DFT results

When tetragonal Co2RhSc3 (P4/mmm, tetragonal) is calculated with DFT (PBEsol), the computed electronic band gap is 0.00 eV. When tetragonal Cr31Sb (I-4m2, tetragonal) is calculated with r2SCAN+rVV10, the electronic density of states near the Fermi level (within about 0.4 eV) is 0.773 states/eV per atom. We ran r2SCAN meta-GGA on Ge6Si9Sb (C2/m) (far pair) (remark: doubtful) and found that its pairwise interaction energy ΔE_int (positive = repulsive) is 0.059 eV. When a neutral P vacancy in K4AgAuP2 (C2/m) (32-atom cell) is calculated with HSE06 hybrid DFT (remark: doubtful: differences from other cells or methods may come from unequal k-meshes, smearings or other settings), the computed largest energy gap near the Fermi level is 1.227 eV, the total spin moment ms of the cell is 0.250 μB and the maximum local spin moment is 0.021 μB. We ran DFT (PBEsol) on orthorhombic AuIr3Y2Si4 (C222, orthorhombic) and found that its lattice constant a is 5.826 Å, its cell parameter along the b axis is 5.839 Å and its c-axis lattice parameter is 9.879 Å. We ran r2SCAN0 on a neutral Zn vacancy (site 2 of 5) in Mg3Zn5O8 (R3m) (48-atom cell) and found that its computed largest energy gap near the Fermi level is 1.699 eV, its computed highest occupied to lowest unoccupied eigenvalue gap is 1.054 eV, its total spin moment ms of the cell is 2 μB and its maximum local spin moment is 0.670 μB. We ran BEEF-vdW on tetragonal NiCrMg6O8 (P4/mmm, tetragonal) and found that its electronic density of states near the Fermi level (within about 0.4 eV) is 0.132 states/eV per atom, its spin polarization P close to the Fermi level is -29.72 % and its maximum local spin moment is 3.326 μB. When the point defect Hf_Ta (site 1 of 2) in 6R-tantalum disulfide (1 in 8) is calculated with rVV10 (remark: doubtful: the cells may differ in a second way, such as a distortion that only some of them made, so their differences needn't come from the stated change), the electronic density of states near the Fermi level (within about 0.4 eV) is 0.486 states/eV per atom. We ran r2SCAN meta-GGA on the tetragonal Al5Ni4Ru(110) surface (P4/mmm, tetragonal) (6.2 Å film) and found that its electronic density of states near the Fermi level (within about 0.2 eV) is 0.497 states/eV per atom. When the point defect Ca_Sr in rhombohedral RhSrBaGe (R3m, rhombohedral) (1 in 7) is calculated with SG4, the substitution energy is -0.02 eV. We ran r2SCAN meta-GGA on the rhombohedral Al2Mo4WTa(11-20) surface (R-3m, rhombohedral) (11.1 Å film) and found that its E_surf is 2.44 J m⁻². We ran PET-OMat-S (machine-learned potential) on the point defect Ga_Co (next to 8 Co) in rhombohedral Co5Fe3 (R-3m, rhombohedral) (1 in 20) and found that its substitution energy is -0.91 eV. We ran r2SCAN+D3(BJ) on the point defect Se_Te (6-fold site) in orthorhombic potassium tritelluride (Pnma, orthorhombic) (1 in 24) and found that its substitution energy is 0.04 eV. We ran SCAN+rVV10 on Sr7In3O2 (P2/m) and found that its electronic density of states near the Fermi level (within about 0.4 eV) is 0.429 states/eV per atom. We ran r2SCAN+SOC on Ga5AlPSb5 (P1) and found that its computed highest occupied to lowest unoccupied eigenvalue gap is 0.000 eV. We ran r2SCAN+rVV10 on the point defect Ga_Si in orthorhombic zinc metasilicate (Ibam, orthorhombic) (1 in 8) (remark: doubtful: it includes the strain energy of another functional's geometry) and found that its substitution energy is 5.72 eV. When orthorhombic Ag3Ni4Co (Cmmm, orthorhombic) is calculated with DFT (PBEsol), the formation energy per atom is 0.28 eV per atom. We ran r2SCAN+D3(BJ)-ATM on S substituting for Te (next to 4 Hg) in CdHgSeTe (P-4m2) (1 in 8) and found that its substitution energy is -0.14 eV. We ran vdW-DF2 on a neutral In vacancy in InGa3Se2S2 (P-3m1) (48-atom cell, from the pure elements) (remark: doubtful: it includes the strain energy of another functional's geometry) and found that its ΔEf is 1.61 eV. When Se substituting for Br in a sheet of CdMn2Br6 (1 in 24) is calculated with r2SCAN meta-GGA, the substitution energy is 1.88 eV. When an atomically thin sheet of PtHf3S8 is calculated with DFT (PBEsol), the computed largest energy gap near the Fermi level is 1.089 eV and the computed highest occupied to lowest unoccupied eigenvalue gap is 1.089 eV. When the hexagonal AlTi2(10-10) surface (P63/mmc, hexagonal) (11.7 Å film) is calculated with HSE12s, the work function Φ is 4.00 eV. When the tetragonal ZnPd2Sc3(110) surface (P4/mmm, tetragonal) (4.7 Å film) is calculated with r2SCAN meta-GGA, the average nearest-neighbor distance is 2.664 Å, the slab thickness between the outermost nuclei is 2.393 Å and the shortest interatomic distance is 2.624 Å. We ran PBEsol+D3(BJ) on the point defect Br_Se (site 2 of 2) in rhombohedral La8GeSe4S3 (R-3m, rhombohedral) (25% Br) and found that its electronic density of states near the Fermi level (within about 0.4 eV) is 0.496 states/eV per atom. When the monoclinic Zr6C5(110) surface (C2/m, monoclinic) (9.5 Å film) is calculated with DFT-LDA, the work function Φ is 2.22 eV. We ran DFT-LDA on the trigonal Sr2CN2F2(11-20) surface (P-3m1, trigonal) (8.0 Å film) and found that its VBM depth below vacuum is 4.41 eV. When a neutral O interstitial in Ca6TiO8 (Fm-3m) (30-atom cell, from the pure elements) is calculated with HSE06 hybrid DFT (remark: doubtful: it includes the strain energy of another functional's geometry), the ΔEf is 0.81 eV. When the (110) surface of MnCu2In (Fm-3m) (4.3 Å film) is calculated with HSE06 hybrid DFT, the work function Φ is 4.25 eV. When the point defect Ir_Zn in chalcopyrite zinc germanium arsenide (1 in 8) is calculated with MACE-MPA-0 (machine-learned potential), the substitution energy is 0.87 eV. We ran r2SCAN meta-GGA on the monoclinic RuTa5(100) surface (C2/m, monoclinic) (9.7 Å film) and found that its computed electronic band gap is 0.00 eV. We ran r2SCAN meta-GGA on a neutral La vacancy (next to 7 Pt) in La4Pt3Au (Pmm2) (32-atom cell) and found that its electronic density of states near the Fermi level (within about 0.4 eV) is 0.728 states/eV per atom. We ran DFT-LDA on the point defect v_S^{×} in tetragonal mercury sulfide (P42/mnm, tetragonal) (32-atom cell, Hg-rich) (remark: doubtful: it includes the strain energy of another functional's geometry) and found that its ΔEf is 1.61 eV.